Simulation summary

formula, space group, functional, shortest distance from Tl to its first shell of neighbours [Å], longest distance from Tl to its first shell of neighbours [Å]
Tl3AsSe2S, #8, DFT (PBE), 3.010, 3.500